| Formula | Space group | Method | Volume [Å3/atom] |
|---|---|---|---|
| Sn2Si2O7 | P-1, No. 2 | r²SCAN+rVV10 | 12.4 |